{"formula": "CoBr3", "sg": "Cmc2_1, #36", "xc": "r2SCAN", "D_calc [g/cm3]": 3.82, "energy of cohesion [eV atom⁻¹]": 2.63}
{"formula": "SrRh3Ga2", "sg": "P6/mmm, #191", "xc": "anisotropic Eliashberg theory in PBEsol", "T_c (aniso. Eliashberg) [K]": 4.8}
{"formula": "As3PTeS4", "sg": "P-1", "xc": "r2SCAN+rVV10", "ΔE_f [eV atom⁻¹]": -0.09}
{"formula": "Li3Al2(PO4)3", "sg": "C2", "xc": "r2SCAN", "ΔE_f [eV atom⁻¹]": -2.70}
{"formula": "TaPd6Tl", "sg": "P-6m2", "xc": "PBE", "magnetic moment per atom [μB/atom]": 0.00}
{"formula": "Na2NiPdF6", "sg": "P2_1/c, #14", "xc": "r2SCAN+U", "ΔE_f [eV atom⁻¹]": -2.33}
{"formula": "LaTc2C2", "sg": "I4/mmm, #139", "case": "no spin", "xc": "r2SCAN", "D_calc [g/cm3]": 7.69, "energy of cohesion [eV atom⁻¹]": 6.36, "density of states at the Fermi level [per eV per atom]": 0.84}
{"formula": "Cu3ZnAsO8", "sg": "R3m, #160", "xc": "r2SCAN", "magnetic moment per atom [μB/atom]": 0.00}